We ran transition-state theory on optB88-vdW//r2SCAN+rVV10 on the reaction [C2H5O]* + Hf(NEtMe)4 → NEtMe* + [C2H5O]Hf(NEtMe)3 (Hf(NEtMe)4 = tetrakis(ethylmethylamido)hafnium) at a full inhibitor layer of ethanol (bound by EtOH + OH* → C2H5O* + H2O; 5.9 per nm²) on amorphous HfO₂ with 6.7×10¹⁴ OH/cm² (1.19 nm² cell, gas at 10 Pa) (remark: not checked against measurements; from a constrained structure, not a true saddle; one patch of a glass that a learned potential made; with estimated vibrations) and found that its log10 of the reverse rate constant in s⁻¹ (250 °C) is -8.8 and its log10 of the reaction probability per collision (250 °C) is -28.2.
When the reaction Ru(EtCp)* + H2 → RuH(EtCp)* + H* (with that H on an atom that held the fragment) on a-Al₂O₃ at 7.2 OH nm⁻² with surface-bound O-Ru(EtCp)* from the Ru(EtCp)(dmpd) + O-H* ligand-exchange step with Hdmpd elimination (1.11 nm² cell, gas at 10 Pa) is calculated with transition-state theory on r2SCAN+rVV10 (remark: not checked against measurements; one patch of a glass that a learned potential made; the slab has a lower form), the log10 of the reverse rate constant in s⁻¹ (250 °C) is 9.1.